Computed values

a (33-1)-oriented GaCdAgTe3 surface [Cc] was studied in r2SCAN+rVV10, where its surface energy equals 0.4 J m-2. a (151)-oriented Pd4Mn surface [Cmmm] was studied in r2SCAN, where its surface energy equals 1.5 J m-2. Within r2SCAN+rVV10, the (101) surface of Ti2Cu3 [P4/nmm] is found to have a surface energy of 2.6 J m-2. Within r2SCAN, the (201) surface of pyrite-type NiS2 [Pa-3] is found to have a surface energy of 0.8 J m-2. a (001)-oriented ZnPt5P surface [P4/mmm] was studied in r2SCAN, where its surface energy equals 1.4 J m-2. a (111)-oriented CuPt6Mn surface [Fm-3m] was studied in r2SCAN, where its surface energy equals 1.7 J m-2. The (001) surface of Mg2HgZnSe4 [I-42m] was studied in r2SCAN+rVV10, where its surface energy equals 0.7 J m-2. Within r2SCAN+rVV10, the (010) surface of Ag2PbCdTe3S [Cm] is found to have a surface energy of 0.3 J m-2. Within r2SCAN, the (21-30) surface of Ni3In [P63/mmc] is found to have a surface energy of 1.5 J m-2. Within r2SCAN, a (102)-oriented AlCuTa surface [Amm2] is found to have a surface energy of 2.5 J m-2. Within r2SCAN, a (20-21)-oriented GaRuHf surface [P-62m] is found to have a surface energy of 2.0 J m-2. Within r2SCAN, a (111)-oriented Ga2Zr4S surface [Pbam] is found to have a surface energy of 0.9 J m-2. Within r2SCAN, a (01-1)-oriented Ca5Ge3O11 surface [P-1] is found to have a surface energy of 0.8 J m-2. The (0001) surface of tsumoite (bismuth monotelluride) was studied in PBEsol, where its surface energy equals 0.1 J m-2. a (131)-oriented Cd2RhTh surface [Cmcm] was studied in r2SCAN, where its surface energy equals 1.2 J m-2. The (211) surface of Fe3Ni13 [Im-3m] was studied in r2SCAN, where its surface energy equals 2.6 J m-2. a (10-1)-oriented SbAs3Te6 surface [P2_1/m] was studied in r2SCAN+rVV10, where its surface energy equals 0.3 J m-2. a (110)-oriented Ga4GeAs2Te surface [I-42m] was studied in r2SCAN+rVV10, where its surface energy equals 0.8 J m-2. a (013)-oriented Au7Pd3Li2 surface [Fmmm] was studied in r2SCAN+rVV10, where its surface energy equals 1.3 J m-2. The (10-11) surface of corundum-type Mg4Ta2O9 [P-3c1] was studied in r2SCAN, where its surface energy equals 1.4 J m-2. a (101)-oriented melilite-type MgBa2Ge2O7 surface was studied in r2SCAN, where its surface energy equals 0.9 J m-2. a (112)-oriented Fe3Mn2 surface [C2/c] was studied in r2SCAN, where its surface energy equals 1.9 J m-2. Within r2SCAN, the (001) surface of Th2Ge [I4/mcm] is found to have a surface energy of 1.3 J m-2. Within r2SCAN, a (011)-oriented TiAlCsO4 surface [Imm2] is found to have a surface energy of 0.8 J m-2.